Simulation summary

Q: What does r²SCAN give for an O atom (bonded to 2 Ga and 1 Zn at 1.86 to 1.93 Å) in non-crystalline InGaZnO₄ formed by cooling at 3 kelvin per picosecond (defect-free, quenched sample 6) (remark: such values missed their lab check; a learned potential made the glass)?
A: The quadrupole coupling C_Q of ¹⁷O is 5.22 MHz and the field-gradient asymmetry η is 0.15.

Task: estimate the LAK on r2SCAN geometries result for an O atom (bonded to 2 In and 2 Zn; 3.35 Å from the defect) at interstitial H (charge +1; as a hydroxyl; nearest metals Zn at 2.4 Å, Zn at 2.6 Å, Ga at 2.6 Å, In at 2.8 Å and Ga at 2.8 Å) in a-InGaZnO (In:Ga:Zn = 1:1:2) (remark: such values missed their lab check; a learned potential made the glass).
Answer: quadrupole coupling C_Q of ¹⁷O 1.81 MHz

Task: estimate the LAK on r2SCAN geometries result for an O atom (bonded to 1 In and 3 Zn; 3.61 Å from the defect) at interstitial H (charge -1; as a hydroxyl; nearest metals Zn at 2.4 Å, Zn at 2.4 Å, Zn at 2.7 Å, Zn at 2.7 Å and Zn at 3.0 Å) in In-Zn-O in the amorphous phase (In:Zn at. ratio 1:5) (remark: such values missed their lab check; a learned potential made the glass; it may ionize in a larger cell; metals trap two of the electrons, and in HSE06 such forms are almost never as stable as charge +1; includes a lasting rearrangement of the glass).
Answer: quadrupole coupling C_Q of ¹⁷O 2.52 MHz

Task: estimate the LAK on r2SCAN geometries result for an O atom (bonded to 1 In and 2 Ga; 2.98 Å from the defect) at interstitial H (charge +1; as a hydroxyl; nearest metals Ga at 2.4 Å, Ga at 2.5 Å, Ga at 2.9 Å, In at 3.0 Å and Ga at 3.1 Å) in In-Ga-O in the amorphous phase (In:Ga at. ratio 1:5) (remark: such values missed their lab check; a learned potential made the glass; includes a lasting rearrangement of the glass).
Answer: quadrupole coupling C_Q of ¹⁷O 4.36 MHz

Q: What does r²SCAN give for an O atom (bonded to 2 In and 2 Zn; 3.02 Å from the defect) at an O vacancy with one H 4.2 Å away (charge +1; as H on metal; the missing O was bonded to 3 In and 1 Zn; the metals nearest to the vacant site are In at 2.0 Å, In at 2.3 Å, In at 2.5 Å, Zn at 2.6 Å and Zn at 2.6 Å) in In-Zn-O in the amorphous phase (In:Zn at. ratio 1:1) (remark: such values missed their lab check; a learned potential made the glass)?
A: The quadrupole coupling C_Q of ¹⁷O is -2.12 MHz and the field-gradient asymmetry η is 0.77.

Q: What does LAK on r2SCAN geometries give for an O atom (bonded to 1 In, 2 Ga and 1 Zn; 3.65 Å from the defect) at an O vacancy (charge +2; the missing O was bonded to 1 In and 2 Zn; nearest metals Zn at 2.0 Å, In at 2.0 Å, Zn at 2.1 Å, Ga at 3.5 Å and In at 3.7 Å) in a-InGaZnO (In:Ga:Zn = 1:2:1) (remark: such values missed their lab check; a learned potential made the glass; includes a lasting rearrangement of the glass)?
A: The quadrupole coupling C_Q of ¹⁷O is -2.44 MHz.

Task: estimate the r²SCAN result for an O atom (bonded to 2 In, 1 Ga and 2 Zn; 3.07 Å from the defect) at an O vacancy (charge +2; the missing O was bonded to 2 In and 1 Zn; nearest metals In at 2.3 Å, In at 2.5 Å, Zn at 2.8 Å, Ga at 2.9 Å and Ga at 3.0 Å) in a-InGaZnO (In:Ga:Zn = 2:1:3) (remark: such values missed their lab check; a learned potential made the glass; the sign means little, as η is near 1).
Answer: quadrupole coupling C_Q of ¹⁷O 3.33 MHz and field-gradient asymmetry η 0.92

Q: What does r²SCAN give for an O atom (bonded to 1 In and 2 Zn; to 1 In and 3 Zn without the defect; 3.05 Å from the defect) at an O vacancy (charge 0; the missing O was bonded to 1 In and 3 Zn; nearest metals Zn at 1.5 Å, Zn at 1.5 Å, In at 2.1 Å, Zn at 2.5 Å and Zn at 3.0 Å) in In-Zn-O in the amorphous phase (In:Zn at. ratio 1:3) (remark: such values missed their lab check; a learned potential made the glass; it may ionize in a larger cell)?
A: The quadrupole coupling C_Q of ¹⁷O is 3.60 MHz and the field-gradient asymmetry η is 0.24.

Q: What does LAK on r2SCAN geometries give for an O atom (bonded to 4 In; to 3 In without the defect; 2.75 Å from the defect) at an O vacancy holding two H (charge 0; as two H on metals; the missing O was bonded to 4 In; nearest metals In at 2.0 Å, In at 2.2 Å, In at 2.3 Å, In at 2.4 Å and In at 3.3 Å) in a-In₂O₃ (remark: such values missed their lab check; a learned potential made the glass)?
A: The quadrupole coupling C_Q of ¹⁷O is 3.24 MHz.

Task: estimate the HSE06 on r2SCAN geometries result for an O atom (bonded to 3 In; to 3 In and 1 Zn without the defect; 2.62 Å from the defect) at an O vacancy (charge 0; the missing O was bonded to 4 In; nearest metals In at 1.4 Å, In at 2.0 Å, In at 2.4 Å, In at 2.8 Å and Zn at 3.7 Å) in In-Zn-O in the amorphous phase (In:Zn at. ratio 2:1) (remark: such values missed their lab check; a learned potential made the glass).
Answer: quadrupole coupling C_Q of ¹⁷O 4.71 MHz

Q: What does HSE06 on r2SCAN geometries give for an O atom (bonded to 3 Ga; 2.87 Å from the defect) at an O vacancy holding two H (charge 0; as two H on metals; the missing O was bonded to 2 Ga and 1 Zn; nearest metals Ga at 2.0 Å, Zn at 2.0 Å, Ga at 2.3 Å, Ga at 3.2 Å and Ga at 3.2 Å) in amorphous Ga-Zn oxide (Ga:Zn = 2:1) (remark: such values missed their lab check; a learned potential made the glass)?
A: The quadrupole coupling C_Q of ¹⁷O is 2.47 MHz.

Task: estimate the HSE06 on r2SCAN geometries result for an O atom (bonded to 4 In; 3.15 Å from the defect) at an O vacancy (charge 0; the missing O was bonded to 2 In and 1 Ga; nearest metals In at 1.7 Å, Ga at 1.8 Å, In at 2.6 Å, Zn at 3.7 Å and Ga at 3.8 Å) in a-InGaZnO (In:Ga:Zn = 10:1:1) (remark: such values missed their lab check; a learned potential made the glass).
Answer: quadrupole coupling C_Q of ¹⁷O -3.51 MHz